Simulation summary

At the HSE06 hybrid DFT level, Be on Ga's site next to Cd on Ga's site in wurtzite GaN (space group P63mc) (remark: the host may rearrange around Be_Ga–Cd_Ga(+1)) shows a binding energy (positive if they attract) (Fermi level at the valence band's top) of 0.89 eV.

At the r2SCAN meta-GGA level, the (La_Hf + Al_Hf) complex in HfO2 (hafnium oxide) (space group Pca2_1) (remark: the host may rearrange around Al_Hf–La_Hf(0)) shows a binding energy (positive if they attract) (Al_Hf(0) + La_Hf(0) → Al_Hf–La_Hf(0)) of 1.24 eV.

At the r2SCAN meta-GGA level, the (H_i + C_Si) complex in 3C-SiC (space group F-43m) shows a binding energy (positive if they attract) (C_Si(0) + H_i(+1) → C_Si–H_i(+1)) of 1.61 eV.

At the r2SCAN meta-GGA level, a vacancy of Sc next to interstitial H in cubic Sc2O3 (space group Ia-3) shows a binding energy (positive if they attract) (v_Sc(-1) + H_i(+1) → v_Sc–H_i(0)) of 1.63 eV, a binding energy (positive if they attract) (v_Sc(-3) + H_i(+1) → v_Sc–H_i(-2)) of 1.99 eV and a binding energy (positive if they attract) (v_Sc(-3) + H_i(-1) → v_Sc–H_i(-4)) of -0.72 eV.

At the r2SCAN meta-GGA level, the (H_i + V_O) complex in ordered Hf0.5Zr0.5O2 (space group Pc) (ordered alloy structure) shows a binding energy (positive if they attract) (v_O(+2) + H_i(+1) → v_O–H_i(+3)) of -0.11 eV, a binding energy (positive if they attract) (v_O(0) + H_i(-1) → v_O–H_i(-1)) of 0.82 eV, a binding energy (positive if they attract) (v_O(-1) + H_i(-1) → v_O–H_i(-2)) of 0.79 eV and a binding energy (positive if they attract) (v_O(-2) + H_i(-1) → v_O–H_i(-3)) of 0.65 eV.

According to r2SCAN meta-GGA, B on Si's site next to F on O's site in alpha-quartz SiO2 (space group P3221) has a binding energy (positive if they attract) (B_Si(-1) + F_O(+1) → B_Si–F_O(0)) of 3.22 eV.

At the r2SCAN meta-GGA level, N on O's site next to a vacancy of Zn in wurtzite ZnO (space group P63mc) (remark: N_O–v_Zn(+3) can rearrange into a lower defect; N_O–v_Zn can rearrange into a lower defect; the host may rearrange around N_O(+3)) shows a binding energy (positive if they attract) (N_O(+3) + v_Zn(0) → N_O–v_Zn(+3)) of 4.15 eV.

According to PBE0, the (Zr_Al + Zr_Al) complex in AlN (aluminum nitride) has a binding energy (positive if they attract) (Zr_Al(+1) + Zr_Al(+1) → Zr_Al–Zr_Al(+2)) of -0.55 eV, a binding energy (positive if they attract) (Zr_Al(0) + Zr_Al(+1) → Zr_Al–Zr_Al(+1)) of 0.58 eV, a binding energy (positive if they attract) (Zr_Al(0) + Zr_Al(0) → Zr_Al–Zr_Al(0)) of 1.11 eV, a binding energy (positive if they attract) (Zr_Al(-1) + Zr_Al(0) → Zr_Al–Zr_Al(-1)) of 1.58 eV and a binding energy (positive if they attract) (Zr_Al(-1) + Zr_Al(-1) → Zr_Al–Zr_Al(-2)) of 1.34 eV.

At the r2SCAN meta-GGA level, the (W_In + Mg_Zn) complex in InGaZnO4 (indium gallium zinc oxide) (space group P2/m) (ordered alloy structure) (remark: Mg_Zn–W_In(+3) may not be converged; W_In(+3) may not be converged) shows a binding energy (positive if they attract) (Mg_Zn(0) + W_In(+3) → Mg_Zn–W_In(+3)) of 0.03 eV.

According to HSE06 hybrid DFT, the (O_N + Al_Si) complex in Si2N2O (space group Cmc2_1) has a binding energy (positive if they attract) (Fermi level at the valence band's top) of 0.77 eV, a binding energy (positive if they attract) (Fermi level at mid-gap) of 1.55 eV and a binding energy (positive if they attract) (between neutral defects) of 5.44 eV.

According to r2SCAN meta-GGA, the (Zr_Al + Y_Al) complex in corundum (Al2O3) has a binding energy (positive if they attract) (Y_Al(0) + Zr_Al(0) → Y_Al–Zr_Al(0)) of 0.44 eV.

According to HSE06 hybrid DFT, the (V_O + V_Ga) complex in β-Ga2O3 (remark: a lower state of v_Ga–v_O(+2) may be missing; v_Ga–v_O can rearrange into a lower defect; v_Ga(+2) can rearrange into a lower defect; the host may rearrange around v_Ga(+2); v_Ga can rearrange into a lower defect) has a binding energy (positive if they attract) (Fermi level at the host's own trapped hole's level) of 0.56 eV.

According to HSE06 hybrid DFT, Al on Ti's site next to Nb on Ti's site in rutile TiO2 (space group P42/mnm) (remark: sensitive to the host's soft mode) has a binding energy (positive if they attract) (Fermi level at the host's own trapped hole's level) of 0.05 eV, a binding energy (positive if they attract) (Fermi level at mid-gap) of 0.02 eV, a binding energy (positive if they attract) (Fermi level at the host's own trapped electron's level) of 0.11 eV and a binding energy (positive if they attract) (between neutral defects) of 2.86 eV.

According to r2SCAN meta-GGA, the (Hf_Zr + Hf_Zr) complex in monoclinic ZrO2 has a binding energy (positive if they attract) (Hf_Zr(0) + Hf_Zr(0) → Hf_Zr–Hf_Zr(0)) of 0.00 eV.

At the HSE06 hybrid DFT level, the (V_O + N_O) complex in bixbyite Y2O3 (remark: N_O–v_O(+6) has rearranged away from the named sites; N_O–v_O(+6) may not be converged) shows a binding energy (positive if they attract) (Fermi level at the host's own trapped hole's level) of -2.26 eV.

At the HSE06 hybrid DFT level, the (H_i + V_Ge) complex in Ge shows a binding energy (positive if they attract) (Fermi level at the valence band's top) of 1.59 eV, a binding energy (positive if they attract) (Fermi level at mid-gap) of 1.93 eV, a binding energy (positive if they attract) (Fermi level at the conduction band's bottom) of 1.63 eV and a binding energy (positive if they attract) (between neutral defects) of 2.26 eV.

According to HSE06 hybrid DFT, the (F_i + V_Ca) complex in CaF2 (calcium fluoride) (space group Fm-3m) (remark: the host may rearrange around v_Ca–F_i(+2); the host may rearrange around v_Ca(+1); a lower state of v_Ca(+1) may be missing; the host may rearrange around F_i(+1)) has a binding energy (positive if they attract) (Fermi level at the host's own trapped hole's level) of 0.61 eV.

At the PBE0 level, the (O_i + F_O) complex in hexagonal La2O3 (remark: the host may rearrange around F_O–O_i(+1)) shows a binding energy (positive if they attract) (F_O(+1) + O_i(0) → F_O–O_i(+1)) of -0.06 eV.

At the PBE0 level, the (V_Si + Ti_Hf) complex in hafnon (HfSiO4) (remark: Ti_Hf–v_Si can rearrange into a lower defect; v_Si can rearrange into a lower defect) shows a binding energy (positive if they attract) (Ti_Hf(0) + v_Si(-1) → Ti_Hf–v_Si(-1)) of 0.87 eV and a binding energy (positive if they attract) (Ti_Hf(0) + v_Si(-3) → Ti_Hf–v_Si(-3)) of 1.30 eV.

At the r2SCAN meta-GGA level, the (V_La + N_O) complex in rhombohedral perovskite LaAlO3 shows a binding energy (positive if they attract) (N_O(+3) + v_La(-2) → N_O–v_La(+1)) of 3.41 eV, a binding energy (positive if they attract) (N_O(0) + v_La(-3) → N_O–v_La(-3)) of 0.24 eV and a binding energy (positive if they attract) (N_O(-1) + v_La(-3) → N_O–v_La(-4)) of -0.50 eV.

At the r2SCAN meta-GGA level, the (P_Te + Cl_Te) complex in ZnTe (zinc telluride) shows a binding energy (positive if they attract) (Cl_Te(+1) + P_Te(-1) → Cl_Te–P_Te(0)) of 0.42 eV.

According to r2SCAN meta-GGA, the (V_B + Mg_B) complex in zinc-blende BN (remark: Mg_B–v_B(0) can rearrange into a lower defect; Mg_B–v_B can rearrange into a lower defect) has a binding energy (positive if they attract) (Mg_B(0) + v_B(0) → Mg_B–v_B(0)) of 0.73 eV.

According to r2SCAN meta-GGA, the (Sb_Ge + Ga_Ge) complex in rutile GeO2 (space group P4_2/mnm) has a binding energy (positive if they attract) (Ga_Ge(-1) + Sb_Ge(+1) → Ga_Ge–Sb_Ge(0)) of 0.43 eV.

According to HSE06 hybrid DFT, the (Mg_Ga + Be_Ga) complex in GaAs (gallium arsenide) has a binding energy (positive if they attract) (Be_Ga(-1) + Mg_Ga(-1) → Be_Ga–Mg_Ga(-2)) of -0.27 eV.